Simulation summary

Q: What does transition-state theory on r²SCAN+rVV10 give for the reaction Si-N + H2O → Si-OH + H-N of one molecule with one Si-N bond in amorphous SiBCN with 8 at.% H (Si₂₈B₂₄N₅₄C₈H₁₀ model) (at one Si–N bond (1.86 Å) chosen for its low-lying transition state, where the attacked Si has 3 N and 1 C neighbors and the leaving N has 3 Si, at 107° and 119° to the bond) (remark: not checked against measurements; the glass is a bond-switching model; this glass's gap and easiest reactions may be those of defects; no tunnelling or back reaction)?
A: The log₁₀ k (k in s⁻¹, from the reactant complex, 400 °C) is 11.9, the log10 of the reaction rate per bond in s⁻¹ at 400 °C, in equilibrium with the gas at 1 bar is 9.6, the log₁₀ k (k in s⁻¹, from the reactant complex, 900 °C) is 12.4 and the log10 of the reaction rate per bond in s⁻¹ at 900 °C, in equilibrium with the gas at 1 bar is 7.6.

Task: estimate the r²SCAN-D4//ωB97X-D3(BJ) result for the gas-phase dissociative electron attachment e⁻ + WClBr → WBr⁻ + Cl (remark: not checked against measurements; a ground state's spin is unsure).
Answer: 0 K thermochemical threshold energy 3.21 eV

Q: What does HISS give for interstitial hydrogen in low-density amorphous InGaZnO₄ (5.24 g/cm³) (model 4 (168 atoms/cell), Fermi level at EC, reservoir ½H₂) (remark: a learned potential made the glass; the activation energy is too high, to judge by measurements; the highest saddle's energy is only estimated)?
A: The E_f + Em (lowest formation energy, long-range migration barrier), q = +1 is 0.81 eV.

Q: What does B3LYP-D4/C-PCM give for the aqueous cleavage of the Si-N bond of SiF3-NHSiH3 (a cluster model of silicon nitride) by OH⁻ with N(CH3)4⁺ (3 further explicit waters, etchant at 1 mol/L, its parts already together, associative path) (remark: this method missed its lab check; ωB97M-V's Si-N barriers are far below those from measured etch rates)?
A: The increase in Gibbs energy at 25 °C across the pair of points setting the barrier in ωB97M-V is 62.1 kJ mol⁻¹.

Task: estimate the r2SCAN result for Pd2As [Cmc21] (r2SCAN structure, axes a < c < b).
Answer: areal ballistic conductance for transport normal to the (111) plane 0.296 ×10¹⁵ S/m²

Task: estimate the HSE06 result for a V_O in a TiN(001)-electrode stack of amorphous Al₂O₃ (in a-Al₂O₃, 5.3 Å from the outermost atomic plane of the electrode at interface 2, coordinated by 3 Al, 8.6×10¹³ cm⁻²) (remark: one site in one model; unstable Bader basins).
Answer: Bader electron transfer from the defect to the electrode -0.02

Q: What does r²SCAN-D4//ωB97X-D3(BJ) give for the gas-phase dissociation HfCp2Br → HfCpBr + Cp (remark: not checked against measurements; a ground state's spin is unsure)?
A: The dissociation energy at 0 K is 4.51 eV.

Q: What does PBEsol give for the Σ9 (111)/(-1-15)[1-10] asymmetric tilt grain boundary in rock-salt MgO (remark: not checked against measurements)?
A: The separation work is 1.64 J/m2.

Task: estimate the r2SCAN result for an O atom (bonded to 1 In, 1 Ga and 2 Zn; to 2 Ga and 1 Zn without the defect; 3.49 Å from the defect) at an O vacancy holding one H (charge -1; as H on metal; the missing O was bonded to 1 In, 1 Ga and 1 Zn; nearest metals Zn at 1.8 Å, In at 2.3 Å, Ga at 2.8 Å, Zn at 3.2 Å and Ga at 3.5 Å) in amorphous In-Ga-Zn oxide (In:Ga:Zn = 1:3:2) (remark: not checked against measurements; a learned potential made the glass; metals trap two of the electrons, and in HSE06 such forms are almost never as stable as charge +1; includes a lasting rearrangement of the glass; without the cell's charged background, about 0.2 eV higher per unit of positive charge; with the core hole its sign may differ).
Answer: ΔEB(O 1s, initial state) with respect to the pristine-film O average -0.21 eV and O 1s binding energy shift in the initial-state approximation, relative to the same atom without the defect -0.44 eV

Task: estimate the ωB97M-V//ωB97X-D3(BJ) result for the reactant complex of the gas-phase ligand exchange Ru(dmpd)2 + AlH3 → RuH(dmpd) + AlH2(dmpd) (singlet; dmpd: 2,4-dimethylpentadienyl) (remark: not checked against measurements).
Answer: enthalpy at 298 K with respect to the infinitely separated reactants -56.0 kJ mol⁻¹

Q: What does transition-state theory on rev-vdW-DF2//r²SCAN+rVV10 give for the reaction MoCl5 → MoCl4* + Cl* on native oxide of Co metal (wurtzite CoO(0001) model, 5.7 bridging OH groups per nm²) (1.40 nm² supercell, gas pressure 10 Pa) (remark: this method missed its lab check on sticking probabilities; a higher saddle may lie on the way; a lower path may exist; includes a rearrangement of the surface; its electronic state is in doubt; other bonds change too; the product can fall back, so it assumes a further step that takes 1 s; this method nearly closes the oxide's gap)?
A: The log10 of net reaction events per site per second at 150 °C, disregarding competing reactions is -1.4, the log10 of net reaction events per site per second at 250 °C, disregarding competing reactions is -1.1, the log10 of net reaction events per site per second at 350 °C, disregarding competing reactions is -0.9 and the log10 of net reaction events per site per second at 450 °C, disregarding competing reactions is -0.8.

Q: What does transition-state theory on optB88-vdW//r²SCAN+rVV10 give for HfCl4 adsorbed on a full inhibitor layer of diethyl disulfide (bound by Et2S2 → 2 C2H5S*; 2.5 per nm²) on clean Ru(0001) surface (1.57 nm² supercell, gas pressure 10 Pa) (remark: not checked against measurements; it binds more strongly between the inhibitors; rates may be too high at low temperature; the inhibitors move aside, over an unknown barrier; with estimated vibrations)?
A: The log10 of the fractional coverage of physisorbed or chemisorbed intact molecules in equilibrium with the gas at 250 °C, not counting reactions is -8.0.

Task: estimate the r²SCAN + T-matrix and Boltzmann transport result for Pt on Si's site in 4H-SiC [P63mc] (4H polytype, hexagonal (h) Si site, charge -1, 3 unpaired electrons, no free-carrier scattering, 1e20 defects/cm³, averaged over directions) (remark: this method missed its lab check on dopants that give free carriers; the defect's scattering is probably a little low; leaves out scattering by the defect's spin or reorientation).
Answer: lattice thermal conductivity κL at 200 K 178 W m-1 K-1, lattice thermal conductivity κL at 400 K 111 W m-1 K-1 and lattice thermal conductivity κL at 600 K 82.8 W m-1 K-1

Task: estimate the harmonic transition-state theory on r²SCAN+rVV10//rev-vdW-DF2 result for the reaction Pt(acac)2* + H* → Pt(acac)* + Hacac* on Si-terminated PtSi(011) (axes b < a < c) (Hacac: acetylacetone (enol), acac: acetylacetonate) (remark: the same calculation in rev-vdW-DF2 missed its lab check on barriers; a much lower path may exist; DFT didn't follow the whole path).
Answer: log10 k_fwd (s⁻¹ per site, unit coverages) at 200 °C -2.6, log10 k_fwd (s⁻¹ per site, unit coverages) at 300 °C -0.2, log10 k_fwd (s⁻¹ per site, unit coverages) at 400 °C 1.6 and log10 of the reverse rate constant in s⁻¹ at 300 °C, per site at unit coverages -23.1

Q: What does optB88-vdW//PBE0-D3(BJ) give for the gas-phase reaction Pt(CH3)3Cp → Pt(CH3)2 + cyclo[CH(CH3)CHCHCHCH] (remark: the same calculation in ωB97M-V missed its lab check on main-group barriers)?
A: The enthalpy of activation at 298 K for a single step is 178.0 kJ mol⁻¹.

Task: estimate the RPBE//rev-vdW-DF2 result for the reaction Ir(acac)2* → Ir(CH3C(O)CHC(CH2)O)(acac)* + H* on Al/Ir-terminated IrAl(110) (acac: acetylacetonate) (remark: this method puts whole depositions too far uphill).
Answer: reaction energy E_rxn, non-interacting separate adsorbates -1.01 eV